Computed values

[the study of doping limits (r²SCAN, against HSE06's band edges)] Ca3Ga2P4 (space group C2/c, No. 15): EC − EF at the n-type doping limit = 0.28 eV, p-type doping limit above the VBM = -0.37 eV
[the study of doping limits (r²SCAN, against HSE06's band edges)] Bi25VO40 (space group C2): EC − EF at the n-type doping limit = 0.73 eV, p-type doping limit above the VBM = 1.37 eV
[the study of doping limits (r²SCAN, against HSE06's band edges)] BiCs2NaO3 (space group P2_13, No. 198): EC − EF at the n-type doping limit = 0.31 eV
[the study of doping limits (r²SCAN+rVV10, against HSE06's band edges)] cubic tin monotelluride: EC − EF at the n-type doping limit = 0.34 eV
[the study of doping limits (r²SCAN+rVV10, against HSE06's band edges)] arsenic(III) selenide (space group C2/m, No. 12): EC − EF at the n-type doping limit = 0.29 eV, p-type doping limit above the VBM = -0.17 eV
[the study of doping limits (r²SCAN, against HSE06's band edges)] Lu4O12Zr3 (space group P-1, No. 2): EC − EF at the n-type doping limit = 0.96 eV, p-type doping limit above the VBM = 2.09 eV
[the study of doping limits (r²SCAN+rVV10, against HSE06's band edges)] Al8In10P20SiZn (space group P1, No. 1): EC − EF at the n-type doping limit = 0.81 eV, p-type doping limit above the VBM = 0.83 eV, min(n-type doping limit below CBM, p-type doping limit above VBM) = 0.81 eV
[the study of doping limits (r²SCAN, against HSE06's band edges)] KAlTe2 (space group I4/mcm): EC − EF at the n-type doping limit = 0.65 eV
[the study of doping limits (r²SCAN, against HSE06's band edges)] silver(I) tellurite (space group P2_1/c, No. 14): EC − EF at the n-type doping limit = 1.42 eV
[the study of doping limits (r²SCAN, against HSE06's band edges)] BeMgP4Si2 (space group I-4, No. 82): EC − EF at the n-type doping limit = -0.21 eV, p-type doping limit above the VBM = 0.81 eV, max(n-type doping limit below CBM, p-type doping limit above VBM) = 0.81 eV
[the study of doping limits (r²SCAN, against HSE06's band edges)] ordered KTa0.5Nb0.5O3 (space group P-1, No. 2): EC − EF at the n-type doping limit = 0.11 eV
[the study of doping limits (r²SCAN, against HSE06's band edges)] O4SbTm (space group P-1, No. 2): EC − EF at the n-type doping limit = 0.10 eV, p-type doping limit above the VBM = 1.70 eV
[the study of doping limits (r²SCAN, against HSE06's band edges)] aluminium nitride (space group F-43m, No. 216): EC − EF at the n-type doping limit = -1.59 eV, p-type doping limit above the VBM = 0.44 eV, max(n-type doping limit below CBM, p-type doping limit above VBM) = 0.44 eV
[the study of doping limits (r²SCAN+rVV10, against HSE06's band edges)] BiInS3 (space group Pnma, No. 62): EC − EF at the n-type doping limit = 0.71 eV
[the study of doping limits (r²SCAN, against HSE06's band edges)] In2O5Sn (space group Pnma, No. 62): EC − EF at the n-type doping limit = -1.07 eV, p-type doping limit above the VBM = 2.17 eV
[the study of doping limits (r²SCAN, against HSE06's band edges)] Li7NbO6 (space group R3): EC − EF at the n-type doping limit = 0.89 eV, p-type doping limit above the VBM = 2.24 eV
[the study of doping limits (r²SCAN, against HSE06's band edges)] Ag2Ga3Mg2NaS8 (space group P-4, No. 81): EC − EF at the n-type doping limit = 0.98 eV, p-type doping limit above the VBM = 1.07 eV, min(n-type doping limit below CBM, p-type doping limit above VBM) = 0.98 eV
[the study of doping limits (r²SCAN+rVV10, against HSE06's band edges)] Na4Se3TeTi (space group P2_1, No. 4): EC − EF at the n-type doping limit = 0.71 eV
[the study of doping limits (r²SCAN, against HSE06's band edges)] Na3Y4AgSe2S6 (space group R-3m): EC − EF at the n-type doping limit = 1.34 eV
[the study of doping limits (r²SCAN, against HSE06's band edges)] Mg2CdS3 (space group Fdd2): EC − EF at the n-type doping limit = -0.23 eV, p-type doping limit above the VBM = 0.40 eV, min(n-type doping limit below CBM, p-type doping limit above VBM) = -0.23 eV
[the study of doping limits (r²SCAN, against HSE06's band edges)] N3ScY2 (space group P-3m1, No. 164): EC − EF at the n-type doping limit = -2.31 eV, p-type doping limit above the VBM = 0.16 eV
[the study of doping limits (r²SCAN+rVV10, against HSE06's band edges)] molybdenum sulfoselenide (space group Pmma, No. 51): EC − EF at the n-type doping limit = -1.12 eV
[the study of doping limits (r²SCAN, against HSE06's band edges)] Al2InP3 (space group Cc, No. 9): EC − EF at the n-type doping limit = -0.49 eV, p-type doping limit above the VBM = -0.10 eV, min(n-type doping limit below CBM, p-type doping limit above VBM) = -0.49 eV
[the study of doping limits (r²SCAN, against HSE06's band edges)] HgO3Zn2 (space group Fdd2, No. 43): EC − EF at the n-type doping limit = -1.32 eV, p-type doping limit above the VBM = 0.61 eV, min(n-type doping limit below CBM, p-type doping limit above VBM) = -1.32 eV
[the study of doping limits (r²SCAN, against HSE06's band edges)] NaSbO3 (space group R-3c): EC − EF at the n-type doping limit = -1.31 eV
[the study of doping limits (r²SCAN+rVV10, against HSE06's band edges)] Al3LiNaSbTe4 (space group Imm2, No. 44): EC − EF at the n-type doping limit = 0.38 eV, p-type doping limit above the VBM = 0.37 eV, min(n-type doping limit below CBM, p-type doping limit above VBM) = 0.37 eV
[the study of doping limits (r²SCAN+rVV10, against HSE06's band edges)] CaInSe8Y3Zn (space group R3m, No. 160): EC − EF at the n-type doping limit = -0.91 eV, p-type doping limit above the VBM = 1.22 eV, min(n-type doping limit below CBM, p-type doping limit above VBM) = -0.91 eV
[the study of doping limits (r²SCAN, against HSE06's band edges)] CdLi8S10Sn4Te3 (space group C2, No. 5): EC − EF at the n-type doping limit = 1.03 eV
[the study of doping limits (r²SCAN+rVV10, against HSE06's band edges)] MgCdZn3Se5 (space group R3m): EC − EF at the n-type doping limit = -0.16 eV
[the study of doping limits (r²SCAN, against HSE06's band edges)] CuLi3O8Si2Sr2 (space group P2_12_12, No. 18): EC − EF at the n-type doping limit = 3.32 eV
[the study of doping limits (r²SCAN, against HSE06's band edges)] In3LuO6 (space group R-3, No. 148): EC − EF at the n-type doping limit = -1.23 eV
[the study of doping limits (r²SCAN, against HSE06's band edges)] ordered ZnSnAs0.5P1.5 (space group C2, No. 5): EC − EF at the n-type doping limit = 0.11 eV, p-type doping limit above the VBM = -0.06 eV